Simulation summary

HSE06@PBE predicts that rhombohedral Nb2LiKO6 [#146] (on the lattice of LiAgNb2O6) has a calculated smallest direct gap of 5.695 eV.
PBE0@PBE predicts that rhombohedral ordered InTe0.5Se0.5 [#160] (at 2 GPa) has a calculated smallest direct gap of 1.020 eV.
Experiment gives unstrained SiC (cubic, F-43m) a smallest direct gap of 6.0 eV (300 K). GFN1-xTB (tight binding) predicts that 21R-SiC [#160] (-2% biaxial strain in the (0001) plane) has a calculated smallest direct gap of 2.906 eV.
DFT (PBEsol) gives cubic TiPbO3 [#221] a calculated smallest direct gap of 1.575 eV.
WC gives rhombohedral FeScO3 [#148] (on the lattice of GaFeO3) a calculated smallest direct gap of 0.951 eV.
rev-vdW-DF2 gives monoclinic VTa3O10 [#6] (on the lattice of Ta3NbO10) a calculated smallest direct gap of 2.086 eV.
r2SCAN meta-GGA predicts that rhombohedral CoAgO2 [#166] has a calculated smallest direct gap of 0.710 eV.
DFT-LDA gives monoclinic BiAuTe2O8 [#3] a calculated smallest direct gap of 0.972 eV.
Measurements on TlCl (CsCl structure, Pm-3m) find a smallest direct gap of 3.41 eV (4.2 K, X6+ to X6-). GW (G₀W₀@PBE) predicts that cubic TlCl [#216] has a calculated smallest direct gap of 5.291 eV.
rev-vdW-DF2 gives hexagonal ordered Sc0.5Al0.5N [#187] a calculated smallest direct gap of 1.860 eV.
HSE06@PBE predicts that GeSiO4 [C2] (+3% biaxial strain in the (001) plane) has a calculated smallest direct gap of 6.108 eV.
DFT (PBE) gives rhombohedral GaScO3 [#155] (+2.4% biaxial strain in the (0001) plane) a calculated smallest direct gap of 3.228 eV.